Formula  Space group  Method  Optical absorption edge at 1 μm⁻¹ (direct transitions only) [eV]  Calculated absorption onset relative to the band gap [eV]  Optical absorption edge at 10 μm⁻¹ (direct transitions only) [eV]  Direct contribution to the absorption coefficient at 589 nm [per μm]  Ideal solar cell efficiency η (thickness L = 0.5 μm, direct absorption) [%]
C4H12Cu3Mo2N2O10  P-1  r2SCAN+U+rVV10 shifted to the HSE06 gap  3.65  0.15  4.08  0.00  0.9